{"formula": "gaseous IrCp(vtms)⁻", "case": "doublet, rearranged, anion of: (cyclopentadienyl)(vinyltrimethylsilane)iridium", "xc": "ωB97X-D3(BJ)", "d_min(Ir–C) [angstrom]": 2.071}